Computed values

r²SCAN ΔSCF on r²SCAN+rVV10 geometries predicts that a C atom (bonded to 3 H and N; one of 3 alike) of intact adsorbed NMe3 on adsorbate-free W(110) (at a coverage of 0.88/nm²) (remark: not checked against measurements) has a core-level C 1s binding-energy shift (relative to C bonded to 3 H and N in gaseous NMe3, after adding the adsorbate-free surface's work function) of -0.67 eV, an initial-state part of the C 1s shift (relative to C bonded to 3 H and N in gaseous NMe3, after adding the adsorbate-free surface's work function) of 1.83 eV and a final-state (screening) part of the C 1s shift (relative to C bonded to 3 H and N in gaseous NMe3, after adding the adsorbate-free surface's work function) of -2.50 eV.

HSE06 at r²SCAN's lattice predicts that an interstitial H atom neighboring a Zn dopant on an Al site in w-AlN (q = 0, C3v) has a d(H–N) at the defect of 1.009 Å.

r2SCAN predicts that Si (Fd$\bar{3}$m, cubic) ((111)[11$\bar{2}$] shear with a fixed superimposed hydrostatic pressure of 8 GPa, other stresses relaxed to their hydrostatic values, stress and strain in excess of the hydrostatic preload) has a strain normal to the shear plane at 1.4% shear strain of 0.0 %, a strain normal to the shear plane at 3.5% shear strain of 0.0 %, a strain normal to the shear plane at 7% shear strain of 0.1 %, a strain normal to the shear plane at 10.5% shear strain of 0.1 %, a strain normal to the shear plane at 14% shear strain of 0.1 % and a strain normal to the shear plane at 17.5% shear strain of 0.1 %.

RPBE//rev-vdW-DF2 gives CH$_3$C(C)CO* → CH$_3$CC* + CO* on Ru(0001) a reaction barrier measured from the adsorbed reactant of 0.79 eV.

RPBE predicts that Si substituting for Ni at the coincidence interface of Si-terminated NiSi2(111) with Ti-terminated TiN(111) (one antisite atom per 0.88 nm², matched at 7:12 surface cells, rotated by 10.9°, TiN strained by -2.8% and -2.8%) (remark: the same calculation in r2SCAN missed its lab check; an idealized interface, with no sites tried inside the TiN; the conductor would break within itself first) has a Rice–Wang ΔW per antisite atom segregated to the NiSi$_2$ fracture surface (negative if embrittling) of 0.15 eV.

LDA predicts that scandium-doped wurtzite GaN (37.5% of cation sites) (stress-free, one Ga$_{30}$Sc$_{18}$N$_{48}$ SQS, homogeneous ferroelectric reversal along the path through the layered-hexagonal nonpolar reference) has a switched charge density along c divided by two (P$_s$) of 116.1 μC/cm².

LAK on r²SCAN geometries predicts that an O atom (bonded to 1 Ga and 2 Zn; 3.97 Å from the defect) at interstitial H (charge -1; as a hydroxyl; nearest metals Ga at 2.4 Å, Zn at 2.7 Å, In at 2.7 Å, In at 2.9 Å and Ga at 2.9 Å) in InGaZnO$_4$ in a low-density amorphous state at 4.75 g/cm³ (remark: such values missed their lab check; a learned potential made the glass; it may ionize in a larger cell; metals trap two of the electrons, and in HSE06 such forms are almost never as stable as charge +1) has a ¹⁷O quadrupole coupling constant (C_Q) of 4.95 MHz.

r²SCAN + a Boltzmann size-effect model predicts that tr6-CaSi$_2$ ((10$\bar{1}$1) surface orientation, [$\bar{1}$2$\bar{1}$0] transport direction, no grain boundaries, purely diffuse surface scattering) (remark: not checked against measurements; its bulk resistivity comes from a calculation that missed its lab check) has a resistivity of a 5 nm wide square wire at 295 K of 78.9 μΩ·cm, a resistivity of a 10 nm wide square wire at 295 K of 55.1 μΩ·cm and a resistivity of a 20 nm wide square wire at 295 K of 41.7 μΩ·cm.